Simulation summary

* BaTiS4 (C2/c): PBEsol (remark: doubtful) average electron effective mass 2.39 m_e
* ilmenite-type ZnSiO3 (R-3), -1% biaxial strain in the (10-10) plane: PET-MAD-S 1.6 (machine-learned potential) elastic strain energy 2.200 meV/atom, mean in-plane stress (negative in compression) -4.098 GPa